DFT results

As₂B₂In₃Sb₃ (Cm); DFT-r2SCAN; calculated density: 5.837 g cm⁻³; ⟨d_NN⟩: 2.396 Å; lattice parameter a: 13.47 Å; b: 4.072 Å; unit-cell parameter c: 10.34 Å; lattice angle β of the conventional cell: 117.8 degrees
C₆H₉N₃S₂ (P2₁); HSE06+D3(BJ); calculated energy band gap: 2.91 eV